How well do first-principles methods describe kesterite Na2ZnSnS4?

### Band gap
| source | value | notes |
|---|---|---|
| GW (G0W0 from r2SCAN) | 3.72 eV | calculated |
| G0W0 with spin-orbit coupling | 3.72 eV | calculated |
| r2SCAN+rVV10 | 2.48 eV | calculated |
| HSEsol | 3.13 eV | calculated |
| DFT (r2SCAN) | 2.54 eV | calculated |
| PBE0 | 3.88 eV | calculated |
| DD-RSH-CAM with spin-orbit coupling | 4.09 eV | calculated |
| QSGW with the vertex | 3.93 eV | calculated |
| DD-r2SCANH with spin-orbit coupling | 3.97 eV | calculated |
| HSE06 with spin-orbit coupling | 3.13 eV | calculated |
| hybrid DFT (HSE06) | 3.13 eV | calculated |
| measured | 3.1 eV | tetragonal |